First-principles data

At the r2SCAN + T-matrix and Boltzmann transport level, Pd on Al's site in alpha-Al2O3 (R-3c) (charge +1, no free-carrier scattering, 1e20 defects/cm³) (remark: this method missed its lab check on dopants that give free carriers; the defect's scattering is probably a little low) shows an avg. phonon-defect relaxation rate 1/τ_def (f = 2 THz) of 0.89 ns⁻¹, an avg. phonon-defect relaxation rate 1/τ_def (f = 3 THz) of 5.5 ns⁻¹, an avg. phonon-defect relaxation rate 1/τ_def (f = 4 THz) of 24 ns⁻¹, an avg. phonon-defect relaxation rate 1/τ_def (f = 6 THz) of 170 ns⁻¹, an avg. phonon-defect relaxation rate 1/τ_def (f = 8 THz) of 110 ns⁻¹ and an avg. phonon-defect relaxation rate 1/τ_def (f = 12 THz) of 110 ns⁻¹.

According to r2SCAN + T-matrix and Boltzmann transport, a platinum-for-indium substitution (PtIn) in indium gallium zinc oxide (ZnInGaO4) (R3m) (ordered structure, +1 charge state, defect concentration 1×10²⁰ cm⁻³, electron-phonon scattering neglected) (remark: this method missed its lab check on dopants that give free carriers; the defect's scattering is probably a little low; the real, disordered material conducts heat much less well) has an avg. phonon-defect relaxation rate 1/τ_def (f = 0.5 THz) of 0.014 ns⁻¹, an avg. phonon-defect relaxation rate 1/τ_def (f = 1 THz) of 0.20 ns⁻¹, an avg. phonon-defect relaxation rate 1/τ_def (f = 1.5 THz) of 1.0 ns⁻¹, an avg. phonon-defect relaxation rate 1/τ_def (f = 2 THz) of 3.4 ns⁻¹, an avg. phonon-defect relaxation rate 1/τ_def (f = 3 THz) of 39 ns⁻¹ and an avg. phonon-defect relaxation rate 1/τ_def (f = 4 THz) of 28 ns⁻¹.

According to PBEsol (partly with r2SCAN force constants) + T-matrix and Boltzmann transport, a tin-for-carbon substitution (SnC) in 4H-silicon carbide (4H host, 1 × 10^20 cm^-3 spin-1/2 defects of charge +1 on hexagonal carbon sites, scattering by free electrons and holes omitted) (remark: the same calculation in r2SCAN missed its lab check on dopants that give free carriers; the defect's scattering is probably a little low; leaves out scattering by the defect's spin or reorientation; rough, as its electronic state depends on the k-points; sensitive to a small gap between the defect's levels) has an avg. phonon-defect relaxation rate 1/τ_def (f = 2 THz) of 4.0 ns⁻¹, an avg. phonon-defect relaxation rate 1/τ_def (f = 3 THz) of 210 ns⁻¹, an avg. phonon-defect relaxation rate 1/τ_def (f = 4 THz) of 280 ns⁻¹, an avg. phonon-defect relaxation rate 1/τ_def (f = 6 THz) of 130 ns⁻¹, an avg. phonon-defect relaxation rate 1/τ_def (f = 8 THz) of 180 ns⁻¹ and an avg. phonon-defect relaxation rate 1/τ_def (f = 12 THz) of 140 ns⁻¹.

At the r2SCAN + T-matrix and Boltzmann transport level, a manganese-for-indium substitution (MnIn) in indium phosphide (InP) (charge state -1, 5 unpaired electrons, free-carrier scattering neglected, defect concentration 1 × 10²⁰ cm⁻³) (remark: this method missed its lab check on dopants that give free carriers; the defect's scattering is probably a little low; leaves out scattering by the defect's spin or reorientation; the change in the bonds probably reaches beyond the atoms calculated) shows an avg. phonon-defect relaxation rate 1/τ_def (f = 0.5 THz) of 0.028 ns⁻¹, an avg. phonon-defect relaxation rate 1/τ_def (f = 1 THz) of 0.56 ns⁻¹, an avg. phonon-defect relaxation rate 1/τ_def (f = 1.5 THz) of 4.6 ns⁻¹, an avg. phonon-defect relaxation rate 1/τ_def (f = 2 THz) of 25 ns⁻¹ and an avg. phonon-defect relaxation rate 1/τ_def (f = 3 THz) of 55 ns⁻¹.

According to r2SCAN + T-matrix and Boltzmann transport, an indium-for-gallium substitution (InGa) in β-gallium oxide (Ga(oct) site, charge state 0, [defect] = 1 × 10²⁰ cm⁻³) (remark: this method missed its lab check) has an avg. phonon-defect relaxation rate 1/τ_def (f = 1.5 THz) of 0.77 ns⁻¹, an avg. phonon-defect relaxation rate 1/τ_def (f = 2 THz) of 3.6 ns⁻¹, an avg. phonon-defect relaxation rate 1/τ_def (f = 3 THz) of 46 ns⁻¹, an avg. phonon-defect relaxation rate 1/τ_def (f = 4 THz) of 43 ns⁻¹ and an avg. phonon-defect relaxation rate 1/τ_def (f = 6 THz) of 34 ns⁻¹.

According to PBEsol (partly with r2SCAN force constants) + T-matrix and Boltzmann transport, an iron-for-boron substitution (FeB) in c-boron nitride (neutral charge state, spin moment 5 μB, defect density 1×10²⁰ cm⁻³) (remark: the same calculation in r2SCAN missed its lab check; leaves out scattering by the defect's spin or reorientation) has an avg. phonon-defect relaxation rate 1/τ_def (f = 3 THz) of 0.65 ns⁻¹, an avg. phonon-defect relaxation rate 1/τ_def (f = 4 THz) of 3.0 ns⁻¹, an avg. phonon-defect relaxation rate 1/τ_def (f = 6 THz) of 100 ns⁻¹, an avg. phonon-defect relaxation rate 1/τ_def (f = 8 THz) of 310 ns⁻¹, an avg. phonon-defect relaxation rate 1/τ_def (f = 12 THz) of 81 ns⁻¹ and an avg. phonon-defect relaxation rate 1/τ_def (f = 16 THz) of 110 ns⁻¹.

At the r2SCAN + T-matrix and Boltzmann transport level, interstitial F in diamond cubic Si (Fd-3m) (charge -1, no free-carrier scattering, 1e20 defects/cm³) (remark: this method missed its lab check on dopants that give free carriers) shows an avg. phonon-defect relaxation rate 1/τ_def (f = 1 THz) of 0.043 ns⁻¹, an avg. phonon-defect relaxation rate 1/τ_def (f = 1.5 THz) of 0.27 ns⁻¹, an avg. phonon-defect relaxation rate 1/τ_def (f = 2 THz) of 1.3 ns⁻¹, an avg. phonon-defect relaxation rate 1/τ_def (f = 3 THz) of 170 ns⁻¹, an avg. phonon-defect relaxation rate 1/τ_def (f = 4 THz) of 83 ns⁻¹ and an avg. phonon-defect relaxation rate 1/τ_def (f = 6 THz) of 140 ns⁻¹.

According to HSE06 (partly with r2SCAN force constants) + T-matrix and Boltzmann transport, a beryllium-for-aluminum substitution (BeAl) in aluminum antimonide (AlSb) (N_defect = 1e20 cm^-3, charge state -1, free-carrier scattering omitted) (remark: the same calculation in r2SCAN missed its lab check on dopants that give free carriers; the defect's scattering is probably a little low) has an avg. phonon-defect relaxation rate 1/τ_def (f = 0.5 THz) of 0.0034 ns⁻¹, an avg. phonon-defect relaxation rate 1/τ_def (f = 1 THz) of 0.084 ns⁻¹, an avg. phonon-defect relaxation rate 1/τ_def (f = 1.5 THz) of 0.95 ns⁻¹, an avg. phonon-defect relaxation rate 1/τ_def (f = 2 THz) of 7.0 ns⁻¹ and an avg. phonon-defect relaxation rate 1/τ_def (f = 3 THz) of 19 ns⁻¹.

At the PBEsol (partly with r2SCAN force constants) + T-matrix and Boltzmann transport level, an interstitial hydrogen atom (H(i)) in cubic indium oxide (N_defect = 1e20 cm^-3, charge state +1, free-carrier scattering omitted) (remark: the same calculation in r2SCAN missed its lab check on dopants that give free carriers; the defect's scattering is probably a little low) shows an avg. phonon-defect relaxation rate 1/τ_def (f = 0.5 THz) of 0.013 ns⁻¹, an avg. phonon-defect relaxation rate 1/τ_def (f = 1 THz) of 0.23 ns⁻¹, an avg. phonon-defect relaxation rate 1/τ_def (f = 1.5 THz) of 1.3 ns⁻¹, an avg. phonon-defect relaxation rate 1/τ_def (f = 2 THz) of 5.4 ns⁻¹, an avg. phonon-defect relaxation rate 1/τ_def (f = 3 THz) of 23 ns⁻¹ and an avg. phonon-defect relaxation rate 1/τ_def (f = 4 THz) of 28 ns⁻¹.

At the r2SCAN + T-matrix and Boltzmann transport level, Co on C's site in C (Fd-3m) (charge +1, no free-carrier scattering, 1e20 defects/cm³) (remark: this method missed its lab check on dopants that give free carriers) shows an avg. phonon-defect relaxation rate 1/τ_def (f = 4 THz) of 1.3 ns⁻¹, an avg. phonon-defect relaxation rate 1/τ_def (f = 6 THz) of 18 ns⁻¹, an avg. phonon-defect relaxation rate 1/τ_def (f = 8 THz) of 670 ns⁻¹, an avg. phonon-defect relaxation rate 1/τ_def (f = 12 THz) of 62 ns⁻¹, an avg. phonon-defect relaxation rate 1/τ_def (f = 16 THz) of 87 ns⁻¹ and an avg. phonon-defect relaxation rate 1/τ_def (f = 24 THz) of 100 ns⁻¹.

At the HSE06 (partly with r2SCAN force constants) + T-matrix and Boltzmann transport level, Co on Al's site in zinc-blende AlAs (F-43m) (charge -1, 3 unpaired electrons, no free-carrier scattering, 1e20 defects/cm³) (remark: the same calculation in r2SCAN missed its lab check on dopants that give free carriers; the defect's scattering is probably a little low; leaves out scattering by the defect's spin or reorientation) shows an avg. phonon-defect relaxation rate 1/τ_def (f = 0.5 THz) of 0.0092 ns⁻¹, an avg. phonon-defect relaxation rate 1/τ_def (f = 1 THz) of 0.17 ns⁻¹, an avg. phonon-defect relaxation rate 1/τ_def (f = 1.5 THz) of 1.2 ns⁻¹, an avg. phonon-defect relaxation rate 1/τ_def (f = 2 THz) of 7.0 ns⁻¹, an avg. phonon-defect relaxation rate 1/τ_def (f = 3 THz) of 37 ns⁻¹ and an avg. phonon-defect relaxation rate 1/τ_def (f = 4 THz) of 26 ns⁻¹.

At the PBEsol (partly with r2SCAN force constants) + T-matrix and Boltzmann transport level, the O vacancy in wurtzite beryllium oxide (P63mc) (N_defect = 1e20 cm^-3, charge state +2, free-carrier scattering omitted) (remark: the same calculation in r2SCAN missed its lab check on dopants that give free carriers; the defect's scattering is probably a little low; a lower structure may have been missed; this charge state may not be the stable one) shows an avg. phonon-defect relaxation rate 1/τ_def (f = 3 THz) of 2.0 ns⁻¹, an avg. phonon-defect relaxation rate 1/τ_def (f = 4 THz) of 6.6 ns⁻¹, an avg. phonon-defect relaxation rate 1/τ_def (f = 6 THz) of 42 ns⁻¹, an avg. phonon-defect relaxation rate 1/τ_def (f = 8 THz) of 130 ns⁻¹, an avg. phonon-defect relaxation rate 1/τ_def (f = 12 THz) of 140 ns⁻¹ and an avg. phonon-defect relaxation rate 1/τ_def (f = 16 THz) of 160 ns⁻¹.